Computed values

1. Ca4Sb2O9 (P-3c1, #165): Boltzmann equation in r²SCAN off-diagonal fraction κOD/κL at room temperature (BTE, r2SCAN) 8.06 %, max-to-min anisotropy ratio of the phonon thermal conductivity at room temperature from r²SCAN BTE calculations 1.01, lattice contribution to the thermal conductivity along the least conducting axis at room temperature, calculated by solving the BTE with the r²SCAN functional 5.57 W/(m K), r2SCAN BTE mode-averaged phonon linewidth normalized by frequency at room temperature 1.72 %, BTE-calculated mean phonon thermal conductivity κph at room temperature using the r²SCAN functional 5.62 W/(m K), r2SCAN orientationally averaged lattice thermal conductivity κ_lat for 20 nm grains at room temperature 2.33 W/(m K)
2. Li2MgGeO4 (Pmn21): Boltzmann equation in r²SCAN off-diagonal fraction κOD/κL at room temperature (BTE, r2SCAN) 1.74 %, max-to-min anisotropy ratio of the phonon thermal conductivity at room temperature from r²SCAN BTE calculations 2.12, lattice contribution to the thermal conductivity along the least conducting axis at room temperature, calculated by solving the BTE with the r²SCAN functional 11.63 W/(m K), r2SCAN BTE mode-averaged phonon linewidth normalized by frequency at room temperature 0.84 %, BTE-calculated mean phonon thermal conductivity κph at room temperature using the r²SCAN functional 18.73 W/(m K)
3. SnTi2CaO6 (Amm2, #38): Boltzmann equation in r²SCAN off-diagonal fraction κOD/κL at room temperature (BTE, r2SCAN) 9.19 %, r2SCAN anisotropy ratio (max/min) of the lattice thermal conductivity κL at room temperature 2.02, smallest principal value of the lattice thermal conductivity tensor at room temperature calculated with the r²SCAN functional 3.36 W/(m K), mean relative phonon linewidth at room temperature (r2SCAN) 2.5 %, BTE-calculated mean phonon thermal conductivity κph at room temperature using the r²SCAN functional 5.20 W/(m K)
4. SnIn2ZnP4 (I-42m, #121): Boltzmann equation in r²SCAN off-diagonal fraction κOD/κL at room temperature (BTE, r2SCAN) 0.18 %, max-to-min anisotropy ratio of the phonon thermal conductivity at room temperature from r²SCAN BTE calculations 1.02, lattice contribution to the thermal conductivity along the least conducting axis at room temperature, calculated by solving the BTE with the r²SCAN functional 38.25 W/(m K), r2SCAN BTE mode-averaged phonon linewidth normalized by frequency at room temperature 0.33 %, BTE-calculated mean phonon thermal conductivity κph at room temperature using the r²SCAN functional 38.48 W/(m K)
5. In2Si2O7 (C2/m, #12): Boltzmann equation in r²SCAN off-diagonal fraction κOD/κL at room temperature (BTE, r2SCAN) 2.78 %, max-to-min anisotropy ratio of the phonon thermal conductivity at room temperature from r²SCAN BTE calculations 1.39, lattice contribution to the thermal conductivity along the least conducting axis at room temperature, calculated by solving the BTE with the r²SCAN functional 7.82 W/(m K), r2SCAN BTE mode-averaged phonon linewidth normalized by frequency at room temperature 1.65 %, average lattice thermal conductivity at room temperature (r2SCAN) 9.3 W/(m K)
6. Ti3AlNaO8 (Cm, #8): Boltzmann equation in r²SCAN off-diagonal fraction κOD/κL at room temperature (BTE, r2SCAN) 13.33 %, max-to-min anisotropy ratio of the phonon thermal conductivity at room temperature from r²SCAN BTE calculations 1.33, lattice contribution to the thermal conductivity along the least conducting axis at room temperature, calculated by solving the BTE with the r²SCAN functional 4.73 W/(m K), r2SCAN BTE mode-averaged phonon linewidth normalized by frequency at room temperature 2.27 %, BTE-calculated mean phonon thermal conductivity κph at room temperature using the r²SCAN functional 5.26 W/(m K), r2SCAN orientationally averaged lattice thermal conductivity κ_lat for 20 nm grains at room temperature 3.05 W/(m K)
7. orthorhombic InAgS2: Boltzmann equation in r²SCAN off-diagonal fraction κOD/κL at room temperature (BTE, r2SCAN) 11.00 %, max-to-min anisotropy ratio of the phonon thermal conductivity at room temperature from r²SCAN BTE calculations 1.21, lattice contribution to the thermal conductivity along the least conducting axis at room temperature, calculated by solving the BTE with the r²SCAN functional 0.84 W/(m K), r2SCAN BTE mode-averaged phonon linewidth normalized by frequency at room temperature 2.90 %, BTE-calculated mean phonon thermal conductivity κph at room temperature using the r²SCAN functional 0.92 W/(m K), r2SCAN orientationally averaged lattice thermal conductivity κ_lat for 20 nm grains at room temperature 0.47 W/(m K)
8. InZnON (Pca21, #29): Boltzmann equation in r²SCAN+rVV10 off-diagonal fraction κOD/κL at room temperature (BTE, r2SCAN) 0.92 %, max-to-min anisotropy ratio of the phonon thermal conductivity at room temperature from r²SCAN BTE calculations 1.23, lattice contribution to the thermal conductivity along the least conducting axis at room temperature, calculated by solving the BTE with the r²SCAN functional 23.90 W/(m K), r2SCAN BTE mode-averaged phonon linewidth normalized by frequency at room temperature 0.69 %, BTE-calculated mean phonon thermal conductivity κph at room temperature using the r²SCAN functional 26.09 W/(m K)
9. SnMgCu2Te4 (I-42m, #121): Boltzmann equation in r²SCAN off-diagonal fraction κOD/κL at room temperature (BTE, r2SCAN) 1.20 %, max-to-min anisotropy ratio of the phonon thermal conductivity at room temperature from r²SCAN BTE calculations 1.21, lattice contribution to the thermal conductivity along the least conducting axis at room temperature, calculated by solving the BTE with the r²SCAN functional 5.32 W/(m K), r2SCAN BTE mode-averaged phonon linewidth normalized by frequency at room temperature 1.58 %, BTE-calculated mean phonon thermal conductivity κph at room temperature using the r²SCAN functional 6.06 W/(m K)
10. Mo2Na2O7 (Cmce, #64): Boltzmann equation in r²SCAN off-diagonal fraction κOD/κL at room temperature (BTE, r2SCAN) 26.17 %, mean relative phonon linewidth at room temperature (r2SCAN) 4.0 %
11. Ga4GeSb2Se (I-42m, #121): Boltzmann equation in r²SCAN+rVV10 off-diagonal fraction κOD/κL at room temperature (BTE, r2SCAN) 1.15 %, max-to-min anisotropy ratio of the phonon thermal conductivity at room temperature from r²SCAN BTE calculations 1.09, lattice contribution to the thermal conductivity along the least conducting axis at room temperature, calculated by solving the BTE with the r²SCAN functional 9.32 W/(m K), r2SCAN BTE mode-averaged phonon linewidth normalized by frequency at room temperature 0.86 %, average κ_lat (r2SCAN+vdW, 300 K) 9.91 W/(m K)
12. Al2GeTe (I-42d): Boltzmann equation in r²SCAN+rVV10 off-diagonal fraction κOD/κL at room temperature (BTE, r2SCAN) 0.67 %, max-to-min anisotropy ratio of the phonon thermal conductivity at room temperature from r²SCAN BTE calculations 1.08, lattice contribution to the thermal conductivity along the least conducting axis at room temperature, calculated by solving the BTE with the r²SCAN functional 21.66 W/(m K), r2SCAN BTE mode-averaged phonon linewidth normalized by frequency at room temperature 0.73 %, average κ_lat (r2SCAN+vdW, 300 K) 22.8 W/(m K)
13. In2Mg2TeS4 (P-3m1, #164): Boltzmann equation in r²SCAN+rVV10 off-diagonal fraction κOD/κL at room temperature (BTE, r2SCAN) 2.36 %, r2SCAN BTE mode-averaged phonon linewidth normalized by frequency at room temperature 2.61 %
14. ZnBeTe2 (P-4m2): Boltzmann equation in r²SCAN+rVV10 off-diagonal fraction κOD/κL at room temperature (BTE, r2SCAN) 0.19 %, κL,max/κL,min (r2SCAN+vdW, 300 K) 1.2, lowest directional κL at room temperature (r2SCAN+vdW) 18.86 W/(m K), mean relative phonon linewidth at room temperature (dispersion-corrected r2SCAN) 0.5 %, BTE-calculated mean phonon thermal conductivity κph at room temperature using the r²SCAN functional 21.38 W/(m K)
15. chalcopyrite SnBeAs2: Boltzmann equation in r²SCAN off-diagonal fraction κOD/κL at room temperature (BTE, r2SCAN) 0.40 %, max-to-min anisotropy ratio of the phonon thermal conductivity at room temperature from r²SCAN BTE calculations 1.11, lattice contribution to the thermal conductivity along the least conducting axis at room temperature, calculated by solving the BTE with the r²SCAN functional 24.05 W/(m K), r2SCAN BTE mode-averaged phonon linewidth normalized by frequency at room temperature 0.27 %, average lattice thermal conductivity at room temperature (r2SCAN) 25.8 W/(m K)
16. GaSiO3 (P-31m, #162): Boltzmann equation in r²SCAN off-diagonal fraction κOD/κL at room temperature (BTE, r2SCAN) 1.02 %, max-to-min anisotropy ratio of the phonon thermal conductivity at room temperature from r²SCAN BTE calculations 1.66, smallest principal value of the lattice thermal conductivity tensor at room temperature calculated with the r²SCAN functional 30.0 W/(m K), r2SCAN BTE mode-averaged phonon linewidth normalized by frequency at room temperature 0.72 %, BTE-calculated mean phonon thermal conductivity κph at room temperature using the r²SCAN functional 43.14 W/(m K)
17. ZnAg2GeTeS3 (Cm, #8): Boltzmann equation in r²SCAN off-diagonal fraction κOD/κL at room temperature (BTE, r2SCAN) 13.43 %, max-to-min anisotropy ratio of the phonon thermal conductivity at room temperature from r²SCAN BTE calculations 2.01, lattice contribution to the thermal conductivity along the least conducting axis at room temperature, calculated by solving the BTE with the r²SCAN functional 0.67 W/(m K), r2SCAN BTE mode-averaged phonon linewidth normalized by frequency at room temperature 4.92 %, average lattice thermal conductivity at room temperature (r2SCAN) 1.02 W/(m K)
18. MoBi6O12 (R-3, #148): Boltzmann equation in r²SCAN off-diagonal fraction κOD/κL at room temperature (BTE, r2SCAN) 44.38 %, r2SCAN anisotropy ratio (max/min) of the lattice thermal conductivity κL at room temperature 1.43, smallest principal value of the lattice thermal conductivity tensor at room temperature calculated with the r²SCAN functional 1.08 W/(m K), mean relative phonon linewidth at room temperature (r2SCAN) 7.8 %, BTE-calculated mean phonon thermal conductivity κph at room temperature using the r²SCAN functional 1.24 W/(m K)
19. B3 BeTe: Boltzmann equation in r²SCAN off-diagonal fraction κOD/κL at room temperature (BTE, r2SCAN) 0.23 %, max-to-min anisotropy ratio of the phonon thermal conductivity at room temperature from r²SCAN BTE calculations 1.00, lattice contribution to the thermal conductivity along the least conducting axis at room temperature, calculated by solving the BTE with the r²SCAN functional 77.62 W/(m K), r2SCAN BTE mode-averaged phonon linewidth normalized by frequency at room temperature 0.23 %, average lattice thermal conductivity at room temperature (r2SCAN) 77.6 W/(m K)
20. Nb2CaO4 (Pbcm, #57): Boltzmann equation in r²SCAN off-diagonal fraction κOD/κL at room temperature (BTE, r2SCAN) 1.36 %, max-to-min anisotropy ratio of the phonon thermal conductivity at room temperature from r²SCAN BTE calculations 3.02, smallest principal value of the lattice thermal conductivity tensor at room temperature calculated with the r²SCAN functional 11.46 W/(m K), r2SCAN BTE mode-averaged phonon linewidth normalized by frequency at room temperature 0.55 %, BTE-calculated mean phonon thermal conductivity κph at room temperature using the r²SCAN functional 26.06 W/(m K)
21. VZn2N3 (Cmc21, #36): Boltzmann equation in r²SCAN off-diagonal fraction κOD/κL at room temperature (BTE, r2SCAN) 0.67 %, max-to-min anisotropy ratio of the phonon thermal conductivity at room temperature from r²SCAN BTE calculations 1.06, smallest principal value of the lattice thermal conductivity tensor at room temperature calculated with the r²SCAN functional 26.9 W/(m K), r2SCAN BTE mode-averaged phonon linewidth normalized by frequency at room temperature 1.28 %, BTE-calculated mean phonon thermal conductivity κph at room temperature using the r²SCAN functional 27.56 W/(m K)
22. Lu2Ba2O5 (Ima2, #46): Boltzmann equation in r²SCAN off-diagonal fraction κOD/κL at room temperature (BTE, r2SCAN) 14.14 %, max-to-min anisotropy ratio of the phonon thermal conductivity at room temperature from r²SCAN BTE calculations 1.09, smallest principal value of the lattice thermal conductivity tensor at room temperature calculated with the r²SCAN functional 2.43 W/(m K), r2SCAN BTE mode-averaged phonon linewidth normalized by frequency at room temperature 3.42 %, BTE-calculated mean phonon thermal conductivity κph at room temperature using the r²SCAN functional 2.54 W/(m K)
23. SiSe2 (P-3m1, #164): Boltzmann equation in r²SCAN+rVV10 off-diagonal fraction κOD/κL at room temperature (BTE, r2SCAN) 0.69 %, max-to-min anisotropy ratio of the phonon thermal conductivity at room temperature from r²SCAN BTE calculations 8.88, lowest directional κL at room temperature (r2SCAN+vdW) 2.177 W/(m K), mean relative phonon linewidth at room temperature (dispersion-corrected r2SCAN) 2.4 %, BTE-calculated mean phonon thermal conductivity κph at room temperature using the r²SCAN functional 13.62 W/(m K)
24. CuZn2AlTe4 (I-42m): Boltzmann equation in r²SCAN off-diagonal fraction κOD/κL at room temperature (BTE, r2SCAN) 0.91 %, max-to-min anisotropy ratio of the phonon thermal conductivity at room temperature from r²SCAN BTE calculations 1.01, lattice contribution to the thermal conductivity along the least conducting axis at room temperature, calculated by solving the BTE with the r²SCAN functional 11.17 W/(m K), r2SCAN BTE mode-averaged phonon linewidth normalized by frequency at room temperature 1.04 %, BTE-calculated mean phonon thermal conductivity κph at room temperature using the r²SCAN functional 11.24 W/(m K), r2SCAN orientationally averaged lattice thermal conductivity κ_lat for 20 nm grains at room temperature 2.17 W/(m K)
25. AgAsO3 (R-3, #148): Boltzmann equation in r²SCAN off-diagonal fraction κOD/κL at room temperature (BTE, r2SCAN) 9.53 %, r2SCAN anisotropy ratio (max/min) of the lattice thermal conductivity κL at room temperature 4.05, smallest principal value of the lattice thermal conductivity tensor at room temperature calculated with the r²SCAN functional 1.13 W/(m K), mean relative phonon linewidth at room temperature (r2SCAN) 3.4 %, BTE-calculated mean phonon thermal conductivity κph at room temperature using the r²SCAN functional 3.44 W/(m K)
26. ScY3S6 (R-3, #148): Boltzmann equation in r²SCAN+rVV10 off-diagonal fraction κOD/κL at room temperature (BTE, r2SCAN) 5.85 %, max-to-min anisotropy ratio of the phonon thermal conductivity at room temperature from r²SCAN BTE calculations 1.21, lattice contribution to the thermal conductivity along the least conducting axis at room temperature, calculated by solving the BTE with the r²SCAN functional 4.46 W/(m K), r2SCAN BTE mode-averaged phonon linewidth normalized by frequency at room temperature 1.30 %, average κ_lat (r2SCAN+vdW, 300 K) 5.1 W/(m K)
27. Zn3Cs2S4 (Ibam, #72): Boltzmann equation in r²SCAN off-diagonal fraction κOD/κL at room temperature (BTE, r2SCAN) 10.23 %, max-to-min anisotropy ratio of the phonon thermal conductivity at room temperature from r²SCAN BTE calculations 1.79, lattice contribution to the thermal conductivity along the least conducting axis at room temperature, calculated by solving the BTE with the r²SCAN functional 1.08 W/(m K), r2SCAN BTE mode-averaged phonon linewidth normalized by frequency at room temperature 2.87 %, BTE-calculated mean phonon thermal conductivity κph at room temperature using the r²SCAN functional 1.57 W/(m K), r2SCAN orientationally averaged lattice thermal conductivity κ_lat for 20 nm grains at room temperature 0.867 W/(m K)
28. CdP4 (P21/c, #14): Boltzmann equation in r²SCAN+rVV10 off-diagonal fraction κOD/κL at room temperature (BTE, r2SCAN) 9.60 %, max-to-min anisotropy ratio of the phonon thermal conductivity at room temperature from r²SCAN BTE calculations 1.80, lattice contribution to the thermal conductivity along the least conducting axis at room temperature, calculated by solving the BTE with the r²SCAN functional 0.95 W/(m K), r2SCAN BTE mode-averaged phonon linewidth normalized by frequency at room temperature 4.75 %, BTE-calculated mean phonon thermal conductivity κph at room temperature using the r²SCAN functional 1.37 W/(m K)
29. ordered Hg0.5Zn0.5Te0.25S0.75 (C2, #5): Boltzmann equation in r²SCAN+rVV10 off-diagonal fraction κOD/κL at room temperature (BTE, r2SCAN) 12.76 %, max-to-min anisotropy ratio of the phonon thermal conductivity at room temperature from r²SCAN BTE calculations 1.11, lattice contribution to the thermal conductivity along the least conducting axis at room temperature, calculated by solving the BTE with the r²SCAN functional 0.70 W/(m K), r2SCAN BTE mode-averaged phonon linewidth normalized by frequency at room temperature 4.48 %, BTE-calculated mean phonon thermal conductivity κph at room temperature using the r²SCAN functional 0.75 W/(m K)
30. IrLiK3O4 (C2/c, #15): Boltzmann equation in r²SCAN off-diagonal fraction κOD/κL at room temperature (BTE, r2SCAN) 20.23 %, r2SCAN BTE mode-averaged phonon linewidth normalized by frequency at room temperature 4.39 %
31. AuAsO4 (C2/c, #15): Boltzmann equation in r²SCAN off-diagonal fraction κOD/κL at room temperature (BTE, r2SCAN) 2.90 %, max-to-min anisotropy ratio of the phonon thermal conductivity at room temperature from r²SCAN BTE calculations 3.07, lattice contribution to the thermal conductivity along the least conducting axis at room temperature, calculated by solving the BTE with the r²SCAN functional 3.92 W/(m K), mean relative phonon linewidth at room temperature (r2SCAN) 1.6 %, average lattice thermal conductivity at room temperature (r2SCAN) 8.42 W/(m K)
32. As2OS2 (P-1, #2): Boltzmann equation in r²SCAN+rVV10 off-diagonal fraction κOD/κL at room temperature (BTE, r2SCAN) 11.00 %, max-to-min anisotropy ratio of the phonon thermal conductivity at room temperature from r²SCAN BTE calculations 2.55, lattice contribution to the thermal conductivity along the least conducting axis at room temperature, calculated by solving the BTE with the r²SCAN functional 1.22 W/(m K), r2SCAN BTE mode-averaged phonon linewidth normalized by frequency at room temperature 2.40 %, BTE-calculated mean phonon thermal conductivity κph at room temperature using the r²SCAN functional 2.03 W/(m K)